DFT results

gas-phase oxidative addition NbHCp2 + NH3 → NbH2(NH2)Cp2 / ωB97X-D3(BJ) / net charge on the Nb atom in reactant 1 by Hirshfeld partitioning 0.39 e / second reactant's reacting N–H bond length 1.01 Å / MBO(N–H) for the reacting bond in the second reactant 1.00 / Hirshfeld charge of the nitrogen atom in the second reactant -0.33 e